First-principles data

1. ScHf2Ni9 (space group P4/mmm): r²SCAN Fermi-level density of states g(EF) in the presence of SOC 0.39 per eV per atom, cohesive energy per atom with spin-orbit coupling (SOC) 5.22 eV per atom
2. Zr6BiSb (space group Pm-3): r²SCAN Fermi-level density of states g(EF) in the presence of SOC 1.36 per eV per atom
3. TaPd6Al (space group P4/mmm): r²SCAN Fermi-level density of states g(EF) in the presence of SOC 0.13 per eV per atom
4. FeRuPtGa (space group F-43m): r²SCAN Fermi-level density of states g(EF) in the presence of SOC 0.38 per eV per atom
5. BaAg4Au8 (space group I4/mmm): r²SCAN Fermi-level density of states g(EF) in the presence of SOC 0.21 per eV per atom
6. AgAu7Sn2Sb2 (space group I4/mmm): r²SCAN Fermi-level density of states g(EF) in the presence of SOC 0.37 per eV per atom
7. Ba2In5Sn3 (space group Ibam): r²SCAN Fermi-level density of states g(EF) in the presence of SOC 0.35 per eV per atom
8. Ac3ZnFe2O9 (space group P-3m1): r2SCAN+U Fermi-level density of states g(EF) in the presence of SOC 0.11 per eV per atom
9. Mn2AuBr8 (space group C2/m): r2SCAN+U+rVV10 Fermi-level density of states g(EF) in the presence of SOC 0.22 per eV per atom
10. La5Si2Bi2 (space group Cmce): r2SCAN+rVV10 Fermi-level density of states g(EF) in the presence of SOC 0.68 per eV per atom
11. RuPt2Al3 (space group P4/mmm): r²SCAN Fermi-level density of states g(EF) in the presence of SOC 0.23 per eV per atom, cohesive energy per atom with spin-orbit coupling (SOC) 5.49 eV per atom
12. InSnSe2 (space group I4mm): r2SCAN+rVV10 Fermi-level density of states g(EF) in the presence of SOC 0.29 per eV per atom
13. Ti2Ni9Sb (space group P4/mmm): r²SCAN Fermi-level density of states g(EF) in the presence of SOC 0.38 per eV per atom
14. Hf6Sn2As (space group P-62m): r²SCAN Fermi-level density of states g(EF) in the presence of SOC 0.31 per eV per atom
15. Cs2TlCu2Cl6 (space group C2/m): r2SCAN+U+rVV10 Fermi-level density of states g(EF) in the presence of SOC 0.26 per eV per atom
16. SrPd4Bi12 (space group Im-3): r2SCAN+rVV10 Fermi-level density of states g(EF) in the presence of SOC 0.42 per eV per atom